Simulation summary

Within r²SCAN+rVV10 with dielectric-dependent hybrid r²SCAN band edges, F-43m AlSb(100) on I-42d CdSnAs2(100), fit 3 (remark: not checked against measurements) is found to have a band offset VBM(film) − VBM(substrate) of 0.08 eV and a band offset CBM(film) − CBM(substrate) of 1.57 eV.
Within r²SCAN+rVV10 with dielectric-dependent hybrid r²SCAN band edges, a film of ZnGeAs2(110) (I-42d) on InGaP2(100) (P-4m2) [zincblende (110)] (remark: not checked against measurements) is found to have a band offset VBM(film) − VBM(substrate) of 0.49 eV and a band offset CBM(film) − CBM(substrate) of -0.43 eV.
Pnma ScAlO3(001) on F-43m SiC(110) was studied in r²SCAN+rVV10 with HSE06 band edges, where its band offset VBM(film) − VBM(substrate) equals -2.96 eV and its band offset CBM(film) − CBM(substrate) equals 1.35 eV.
Within r²SCAN+rVV10 with HSE06 band edges, a film of CdTe(110) (F-43m) on CeO2(110) (Fm-3m) is found to have a band offset VBM(film) − VBM(substrate) of 2.51 eV and a band offset CBM(film) − CBM(substrate) of 0.32 eV.
Within r²SCAN+rVV10 with dielectric-dependent hybrid r²SCAN band edges, a film of GaAs(110) (F-43m) on InGaAs2(100) (P-4m2) [zincblende (110)] (remark: not checked against measurements) is found to have a band offset VBM(film) − VBM(substrate) of -0.15 eV and a band offset CBM(film) − CBM(substrate) of 0.61 eV.
Within r²SCAN+rVV10 with HSE06 band edges, a film of ZrO2(111) (Fm-3m) on MgF2(100) (P42/mnm) is found to have a band offset VBM(film) − VBM(substrate) of 3.13 eV and a band offset CBM(film) − CBM(substrate) of -1.50 eV.
a film of Sb2S3(100) (Pnma) on BaF2(111) (Fm-3m) was studied in r²SCAN+rVV10 with HSE06 band edges, where its band offset VBM(film) − VBM(substrate) equals 3.43 eV and its band offset CBM(film) − CBM(substrate) equals -3.62 eV.
Within r²SCAN+rVV10 with HSE06 band edges, a film of ZnGa2Se4(001) (I-4) on RbAgO(110) (I4/mmm) is found to have a band offset VBM(film) − VBM(substrate) of 0.69 eV and a band offset CBM(film) − CBM(substrate) of 0.24 eV.
Within HSE06, a film of AlGaAs2(112) (P-4m2) [zincblende (110)] on InGaP2(100) (P-4m2) [zincblende (110)], coincidence cell 4 (remark: not checked against measurements) is found to have a band offset VBM(film) − VBM(substrate) of 0.11 eV and a band offset CBM(film) − CBM(substrate) of 0.08 eV.
a film of Bi2Se3O10(110) (C2/c) on ThO2(111) (Fm-3m) was studied in r²SCAN+rVV10 with HSE06 band edges, where its band offset VBM(film) − VBM(substrate) equals -0.37 eV.
Within r²SCAN+rVV10 with HSE06 band edges, Pca21 HfO2(100) on R-3c AlF3(01-12) is found to have a band offset VBM(film) − VBM(substrate) of 3.16 eV and a band offset CBM(film) − CBM(substrate) of -1.54 eV.
Experimentally, the interface of Si with CuInS2 has a valence band offset of 0.08 eV (in size, core-level XPS). a film of CuInS2(110) (I-42d) on Si(110) (Fd-3m) was studied in r²SCAN+rVV10 with HSE06 band edges, where its band offset VBM(film) − VBM(substrate) equals -0.53 eV.
Within r²SCAN+rVV10 with HSE06 band edges, P21/m V2O5(001) on C2/c LuNbO4(22-1) is found to have a band offset VBM(film) − VBM(substrate) of -1.68 eV and a band offset CBM(film) − CBM(substrate) of -4.05 eV.
Within r²SCAN+rVV10 with HSE06 band edges, a film of HfO2(100) (P42/nmc) on YTaO4(001) (P2/c) is found to have a band offset VBM(film) − VBM(substrate) of 0.50 eV and a band offset CBM(film) − CBM(substrate) of 1.17 eV.
P41212 SiO2(001) on R-3m NaInS2(10-14) was studied in r²SCAN+rVV10 with HSE06 band edges, where its band offset VBM(film) − VBM(substrate) equals -2.59 eV and its band offset CBM(film) − CBM(substrate) equals 2.16 eV.
Within r²SCAN+rVV10 with HSE06 band edges, a film of KH(110) (Fm-3m) on Si3N4(10-10) (P31c) is found to have a band offset VBM(film) − VBM(substrate) of 1.04 eV and a band offset CBM(film) − CBM(substrate) of -0.60 eV.
Pnma CaSnO3(010) on Pm-3m SrTiO3(100) was studied in HSE06 (remark: this method missed its lab check), where its band offset VBM(film) − VBM(substrate) equals -0.59 eV and its band offset CBM(film) − CBM(substrate) equals 0.30 eV.
a film of AlInP2(100) (P-4m2) [zincblende (110)] on SrMg2As2(0001) (P-3m1) was studied in r²SCAN+rVV10 with HSE06 band edges, where its band offset VBM(film) − VBM(substrate) equals -0.18 eV and its band offset CBM(film) − CBM(substrate) equals 0.15 eV.
a film of InGaAs2(100) (P-4m2) [zincblende (110)] on ZnSe(110) (F-43m) was studied in r²SCAN+rVV10 (remark: not checked against measurements), where its band offset VBM(film) − VBM(substrate) equals 0.94 eV and its band offset CBM(film) − CBM(substrate) equals -0.60 eV.
Cmcm TlI(010) on F-43m SiC(111)B was studied in r²SCAN+rVV10 with HSE06 band edges, where its band offset VBM(film) − VBM(substrate) equals -0.16 eV.
In experiments on the interface of InAs with AlSb, the valence band offset is 0.11 eV (AlSb's edge is the higher, 300 K). a film of AlSb(110) (F-43m) on InAs(110) (F-43m) was studied in r²SCAN+rVV10, where its band offset VBM(film) − VBM(substrate) equals 0.29 eV.
a film of ZnGeAs2(110) (I-42d) on La2Zr2O7(110) (Fd-3m) was studied in r²SCAN+rVV10 with HSE06 band edges, where its band offset VBM(film) − VBM(substrate) equals 3.34 eV and its band offset CBM(film) − CBM(substrate) equals -1.18 eV.
Within r²SCAN+rVV10 with HSE06 band edges, a film of GaN(110) (F-43m) on BP(110) (F-43m) is found to have a band offset VBM(film) − VBM(substrate) of -1.97 eV.
Within r²SCAN+rVV10 with HSE06 band edges, Fd-3m CoAl2O4(100) on P21/c Ca3WO6(001) is found to have a band offset VBM(film) − VBM(substrate) of 0.56 eV and a band offset CBM(film) − CBM(substrate) of 1.03 eV.
Within r²SCAN+rVV10 with HSE06 band edges, a film of MgWO4(010) (P2/c) on Mg4Ta2O9(0001) (P-3c1) is found to have a band offset VBM(film) − VBM(substrate) of -0.49 eV and a band offset CBM(film) − CBM(substrate) of -1.56 eV.
a film of HfO2(111) (Fm-3m) on BaZnO2(0001) (P3121) was studied in r²SCAN+rVV10 with HSE06 band edges, where its band offset VBM(film) − VBM(substrate) equals -1.98 eV and its band offset CBM(film) − CBM(substrate) equals -0.53 eV.
a film of CuNbO3(110) (C2/m) on InSe(0001) (P63/mmc) was studied in r²SCAN+rVV10 with HSE06 band edges, where its band offset VBM(film) − VBM(substrate) equals -0.66 eV and its band offset CBM(film) − CBM(substrate) equals 0.46 eV.
Within r²SCAN+rVV10 with HSE06 band edges, a film of LaInO3(110) (Pnma) on AlGa3N4(010) (Cm) [wurtzite (11-20)] is found to have a band offset VBM(film) − VBM(substrate) of -0.67 eV and a band offset CBM(film) − CBM(substrate) of -0.05 eV.
Within r²SCAN+rVV10 with dielectric-dependent hybrid r²SCAN band edges, a film of AlInAs2(112) (P-4m2) [zincblende (110)] on AlGaAs2(112) (P-4m2) [zincblende (110)], coincidence cell 2 (remark: not checked against measurements) is found to have a band offset VBM(film) − VBM(substrate) of 0.13 eV and a band offset CBM(film) − CBM(substrate) of -0.14 eV.
a film of CdS(100) (F-43m) on GaAs(100) (F-43m), coincidence cell 2 was studied in r²SCAN+rVV10 with HSE06 band edges, where its band offset VBM(film) − VBM(substrate) equals -1.19 eV.
Within r²SCAN+rVV10 with HSE06 band edges, a film of InAs(110) (F-43m) on SrIn2P2(10-10) (P63/mmc) is found to have a band offset VBM(film) − VBM(substrate) of -0.96 eV and a band offset CBM(film) − CBM(substrate) of -1.67 eV.
a film of AgInS2(110) (I-42d) on AlInP2(100) (P-4m2) [zincblende (110)] was studied in r²SCAN+rVV10 with dielectric-dependent hybrid r²SCAN band edges (remark: not checked against measurements), where its band offset VBM(film) − VBM(substrate) equals -0.49 eV and its band offset CBM(film) − CBM(substrate) equals -1.11 eV.